Simulation summary

When As1 P2 Sn3 [I4/mmm] is calculated with r2SCAN meta-GGA, the mean net atomic charge of Sn from Bader analysis is 0.86 e, the mean net atomic charge of As from Bader analysis is -0.74 e and the mean net atomic charge of P from Bader analysis is -0.92 e.

We ran r2SCAN meta-GGA on Ge2 Rh2 U1 [P4/nmm] and found that its mean net atomic charge of U from Bader analysis is 1.66 e, its mean net atomic charge of Rh from Bader analysis is -0.86 e and its mean net atomic charge of Ge from Bader analysis is 0.03 e.

When Rb2PbSeS2 [P-1] is calculated with r2SCAN+rVV10, the mean net atomic charge of Rb from Bader analysis is 0.82 e, the mean net atomic charge of Pb from Bader analysis is 1.10 e, the mean net atomic charge of Se from Bader analysis is -0.89 e and the mean net atomic charge of S from Bader analysis is -0.93 e.

We ran r2SCAN+rVV10 on Br1 Cl2 Cu2 Tl1 [P2_1/m] and found that its mean net atomic charge of Tl from Bader analysis is 0.76 e, its mean net atomic charge of Cu from Bader analysis is 0.53 e, its mean net atomic charge of Br from Bader analysis is -0.50 e and its mean net atomic charge of Cl from Bader analysis is -0.66 e.

When ScFeP [P-62m] is calculated with r2SCAN meta-GGA, the mean net atomic charge of Sc from Bader analysis is 1.55 e, the mean net atomic charge of Fe from Bader analysis is 0.01 e and the mean net atomic charge of P from Bader analysis is -1.55 e.

We ran r2SCAN meta-GGA on Ba2Zn15Al2 [R-3m] and found that its mean net atomic charge of Ba from Bader analysis is 1.09 e, its mean net atomic charge of Zn from Bader analysis is -0.19 e and its mean net atomic charge of Al from Bader analysis is 0.32 e.

We ran r2SCAN meta-GGA on In5 Mg6 [Cmmm] and found that its mean net atomic charge of Mg from Bader analysis is 1.37 e and its mean net atomic charge of In from Bader analysis is -1.64 e.

When Au3 Bi8 Ni1 [R-3] is calculated with r2SCAN+rVV10, the mean net atomic charge of Ni from Bader analysis is -0.28 e, the mean net atomic charge of Au from Bader analysis is -0.69 e and the mean net atomic charge of Bi from Bader analysis is 0.29 e.